DFT results

tetragonal SnSi$_{4}$Ge$_{5}$ (No. 82), -1% axial strain in the [001] direction by GFN1-xTB (tight binding) => hole mass (harmonic mean over directions) 0.228 m_e, energy relative to the unstrained cell 0.537 meV/atom, uniaxial stress, positive in tension -0.712 GPa
rhombohedral Ga$_{3}$In$_{2}$N$_{5}$ (No. 166) by DFT (PBE) => bulk modulus 184 GPa
rhombohedral CoNi$_{2}$Cu$_{2}$ (No. 166) by EAM (force field) => volume 11 Å³ per atom
orthorhombic CoNi$_{2}$RhAl$_{4}$ (No. 47) by DFT (PBEsol) => formation energy -0.7 eV per atom